Computed values

1. Si2N2O [Cmc21, no. 36], phosphorus–hydrogen complex (P(Si)–H(i)), charge +1, spin 1/2, about C1 symmetry, nucleus: N with 3 Si at 1.72 to 1.73 Å, 2.52 Å from the atom with the most spin: DD-PBE0 on HSE06 geometries (remark: this charge is never the stable one) ¹⁴N Fermi contact hyperfine constant 6.10 MHz, dipolar hyperfine coupling T of ¹⁴N (A∥ = A_iso + 2T) 2.02 MHz, ¹⁴N NQCC -2.23 MHz, Voronoi spin population of the atom 0.032 electrons
2. beta-Si3N4, aluminum–carbon complex (AlSi–CN), charge +1, spin 1/2, on the N site with 3 Si at a mean 1.73 Å, about C1 symmetry, nucleus: N with 3 Si at 1.73 to 1.74 Å, 2.79 Å from the atom with the most spin: r2SCAN on HSE06 geometries (remark: in a test radical the isotropic part was over 25% off the all-electron value) ¹⁴N Fermi contact hyperfine constant 10.6 MHz, dipolar hyperfine coupling T of ¹⁴N (A∥ = A_iso + 2T) 3.81 MHz
3. wurtzite GaN [P63mc, no. 186], vacancy–vacancy complex (VGa–VN), charge +1, spin 1/2, about C1 symmetry, nucleus: N with 3 Ga at 1.92 to 1.93 Å, with the most spin: r2SCAN on HSE06 geometries (remark: in a test radical the isotropic part was over 25% off the all-electron value) ¹⁴N Fermi contact hyperfine constant 59.6 MHz, dipolar hyperfine coupling T of ¹⁴N (A∥ = A_iso + 2T) 36.0 MHz
4. wurtzite AlN, vacancy–hydrogen complex (V(Al)–H(i)), charge 0, spin 1, about Cs symmetry, nucleus: N with 3 Al at 1.83 to 1.84 Å, 3.35 Å from the atom with the most spin: HSE06 hybrid DFT ¹⁴N Fermi contact hyperfine constant 9.82 MHz, dipolar hyperfine coupling T of ¹⁴N (A∥ = A_iso + 2T) 5.50 MHz, ¹⁴N NQCC 1.39 MHz, η_EFG 0.00, Voronoi spin population of the atom 0.230 electrons, local s-channel spin population (PAW-sphere projection) 0.010 electrons